DFT results

According to optB88-vdW on rev-vdW-DF2 geometries, an ordered monolayer of the phosphonic acid C11H26NO3P (R-PO(OH)2 → RPO3H* + ½ H2, R = 11-aminoundecyl) on clean NiAl(110) surface (4.33 molecules per nm², 1 per cell) (remark: this kind of calculation missed its lab check; such changes were mostly too negative; noisy by about 0.05 eV) has a WF shift vs. uncoated substrate of -2.85 eV.
At the r2SCAN+rVV10 level, the band of the Ge-S stretch of SH bonded to Ge and Hf (one mode per cell) at the reacting site after the step S-H* + HfCl4 → S-HfCl3* + HCl on SH/H-terminated Ge(100)-(2×1) (one of each per dimer, all SH on the same side of the dimer row) (1.3 nm² cell) (remark: not checked against measurements; the product may have lower forms) shows an IR intensity per cell from the dynamic dipole normal to the surface of 1.1 km/mol.